First-principles data

## trigonal NiMnCs₂I₆ (#164), neutral Cs vacancy (VCs), 30 atoms per supercell
PBE results
computed ε(lowest unoccupied) − ε(highest occupied): 0.000 eV